Simulation summary

Task: estimate the PBEsol on rescaled r2SCAN geometries result for a free-standing 0.56 nm diameter [100] nanowire of Mo3Al (Pm-3n) (8 atoms per repeat, as Al2Mo6).
Answer: g(E_F), electronic density of states per atom at the Fermi level 0.706 states/(eV atom)

Q: What does ωB97M-V//r2SCAN+rVV10 give for the reaction O-SiMe2Cl* + O3 → O-SiMeCl(OOOMe)* (oxidant's insertion; following O-H* + SiMe2Cl2 → O-SiMe2Cl* + HCl; the grafted Si is bonded to one O of the surface) on hydroxylated α-cristobalite SiO2(101) with 4.9 single silanols per nm² (1.63 nm² simulation cell) (remark: not checked against measurements)?
A: The pre-reaction adsorption energy, negative when bound is -0.08 eV, the energy of the product relative to the separated reactants is -3.03 eV and the E(product, best site found) − E(separated reactants) is -3.13 eV.

Task: estimate the GGA-PBEsol result for an ordered alloy with Be substituting for 1 of 8 In atoms in InP (F-43m) (cell formula In7BeP8, SG F-43m, charge 0, tensile axis [111], other σ_ij = 0).
Answer: true tensile stress at 20% strain 11.0 GPa, true tensile stress at 21.2% strain 10.8 GPa and true tensile stress at 22.5% strain 9.65 GPa

Q: What does HISS give for the vacancy–N complex (v_Zn–N_O) in ZnGaInO4 (P2/m) (ordered-cation cell, O site, neighbours 2 Ga + 2 Zn, d_avg = 1.99 Å, M = 1 μB (q = +2), M = 2 μB (q = +1), metastable at q = +2) (remark: the same atoms are lower as another defect; such values missed their lab check)?
A: The relaxation energy in charge state +2, from the equilibrium geometry of charge state +1 is 1.90 eV, the Huang–Rhys factor S for relaxation in charge state +2 from the geometry of charge state +1 is 80, the effective vibrational energy ħΩ of the charge +2 state along the +2/+1 configuration coordinate is 21 meV, the relaxation energy in charge state +1, from the equilibrium geometry of charge state +2 is 2.04 eV, the Huang–Rhys factor S for relaxation in charge state +1 from the geometry of charge state +2 is 71 and the effective vibrational energy ħΩ of the charge +1 state along the +2/+1 configuration coordinate is 26 meV.

Task: estimate the RPBE//r2SCAN+rVV10 result for the reaction O-H* + Ti(NMe2)4 → O-Ti(NMe2)3* + HNMe2 (first ligand exchange) on AlN(10-10), with one OH on each top Al and one H on each top N (0.93 nm² cell) (remark: r2SCAN+rVV10 missed its lab check on barriers; a lower path may exist; other bonds change too).
Answer: reverse barrier from the adsorbed products 0.46 eV

Task: estimate the LC-ωPBE-D3(BJ)/SMD//B3LYP-D4 result for the aqueous cleavage of the Ga-N bond of Ga(OH)F(H2O)-NHGa(OH)2(H2O) (a cluster model of GaN) by H2O2 (keeping its O-O bond) (3 additional explicit H₂O, etchant at 1 mol L⁻¹, path starting with binding of the new group at the metal center) (remark: this method missed its lab check; includes the metal's uptake of water; the metal may hold too few waters; forms with a further bridge, which can be much lower, were left out).
Answer: Gibbs energy change ΔG for forming the prereaction complex from the separated reactants at 25 °C 1.9 kJ mol⁻¹, activation free energy ΔG‡ from the isolated reactants to TS1 at 25 °C (H transfer with formation of the Ga-O bond) 44.0 kJ mol⁻¹, Gibbs free energy change from the separated reactants to the bond-intact intermediate bearing a new non-water ligand on the metal center at 25 °C 6.8 kJ mol⁻¹, ΔG(isolated reactants → transition state 2) for cleavage of the Ga–N bond at 25 °C 77.0 kJ mol⁻¹ and free energy of the product complex with respect to the isolated reactants at 25 °C -3.1 kJ mol⁻¹

Q: What does r2SCAN on HSE06 geometries give for the vacancy–Al complex (v_O–Al_Ti) in antiferrodistortive TiSrO3 (charge +2, spin 1/2, on the O site with 4 Sr and 2 Ti at a mean 2.49 Å, about C1 symmetry, nucleus: Sr with 12 O at 2.65 to 2.91 Å, 2.79 Å from the atom with the most spin) (remark: some of the distortion may be the host's own)?
A: The electric quadrupole coupling constant of strontium-87 is -13.9 MHz and the Voronoi atomic spin population ρ is -0.004 electrons.

Task: estimate the LAK on r2SCAN geometries result for an O atom (bonded to 3 In and 1 Ga; 3.63 Å from the defect) at an O vacancy with one H 2.8 Å away (charge -1; as H on metal; the missing O was bonded to 2 In and 2 Ga; the metals nearest to the vacant site are In at 1.8 Å, Ga at 1.9 Å, In at 2.2 Å, Ga at 2.5 Å and Ga at 3.6 Å) in amorphous In-Ga oxide (In:Ga = 2:1) (remark: such values missed their lab check; a learned potential made the glass; metals trap two of the electrons, and in HSE06 such forms are almost never as stable as charge +1; includes a lasting rearrangement of the glass; the sign means little, as η is near 1).
Answer: ¹⁷O quadrupole coupling C_Q (eQV_zz/h) -3.54 MHz